Computed values

face-centered cubic Al by DFT (r2SCAN) -> mass density 2.83 g cm⁻³, E_compound − E_competing phases 0 meV/atom, energy of cohesion 3.60 eV per atom, total DOS at the Fermi energy 0.37 per eV per atom; vs measured: density = 2.7 g/cm³ (cubic, 293 K), cohesive energy = 314 kJ/mol, or 3.25 eV per atom (enthalpy of atomization)
ZrTa2C3 (space group Immm) by revTPSS -> mass density 11.72 g cm⁻³, total DOS at the Fermi energy 0.29 per eV per atom
HfOS (space group P213) by DFT (r2SCAN) -> mass density 8.21 g cm⁻³, E_compound − E_competing phases -4 meV/atom, energy of cohesion 6.86 eV per atom
KUO3 (space group Pm-3m) by DFT (r2SCAN) -> mass density 6.77 g cm⁻³, E_compound − E_competing phases -68 meV/atom, energy of cohesion 6.17 eV per atom
TiNbB3 (space group Cmcm) by DFT (r2SCAN) -> mass density 5.93 g cm⁻³, E_compound − E_competing phases 19 meV/atom, energy of cohesion 6.93 eV per atom, total DOS at the Fermi energy 0.15 per eV per atom
Rb2Ba6Sb5HO (space group I4/mcm) by DFT (r2SCAN) -> mass density 4.82 g cm⁻³, E_compound − E_competing phases 14 meV/atom, energy of cohesion 3.40 eV per atom
MgTi2O4 (space group I4_1/a) by r²SCAN+U -> mass density 3.89 g cm⁻³, E_compound − E_competing phases -13 meV/atom; vs measured: MgTi2O4 (spinel, Fd-3m): density = 4.05 g/cm³ (pycnometry)
CaPdSn2 (space group Cmcm) by DFT (r2SCAN) -> mass density 6.86 g cm⁻³, E_compound − E_competing phases -10 meV/atom, energy of cohesion 3.86 eV per atom, total DOS at the Fermi energy 0.31 per eV per atom